compound & space group & system & functional & cell volume per atom [Å³/atom] \\
\hline
MnW$_2$Ti & P4/nmm & -1.2% biaxial strain parallel to (001) & LAK & 14.8 \\